Compound & Space group & Method & Result \\
\hline
Li6PO5Br & F-43m & DFT-HSE06 & calculated largest energy gap near the Fermi level 7.064 eV; calculated energy separation between the highest filled and lowest empty states 7.064 eV \\
MoCu5 & R32 & DFT-PBEsol & crystal density 9.401 g/cm^3; mean nearest-neighbour distance 2.543 angstrom; cell parameter a 4.451 angstrom; c 12.78 angstrom; mean interatomic distance between copper and its 12 nearest neighbouring atoms 2.582 angstrom \\